Computed values

- Cl-terminated Si(100)-(2×1) (one Cl per dimer atom), surface Si atom (bonded to 3 Si, and to F of the adsorbate; 2.0 Å below the adsorbate-free surface's top heavy atom) beside reacted TaF5 (turned into ClF5Ta (with Cl from the slab, on Si)), coverage 0.85 per nm²: r2SCAN ΔSCF on r2SCAN+rVV10 geometries (remark: its lab check passed, but had no case like this; other products may be lower) Si 2p3/2 BE (vs. E_vac of the adsorbate-free surface, one-point calibration to experiment) 106.40 eV, ΔBE(Si 2p3/2) vs. the substrate peak 1.47 eV, Si 2p3/2 XPS shift due to initial-state effects, measured from the substrate's own peak 1.16 eV, relaxation contribution to the Si 2p3/2 chemical shift with respect to the substrate peak 0.31 eV